Calculated properties

Q: What does PBEsol give for CaHgSb (space group P-62m, no. 189)?
A: The ρ is 7.403 g cm⁻³, the ⟨d_NN⟩ is 3.080 Å, the unit-cell edge length a is 7.975 Å, the c lattice constant is 4.428 Å and the mean Sb-site bond distance (CN = 9) is 3.157 Å.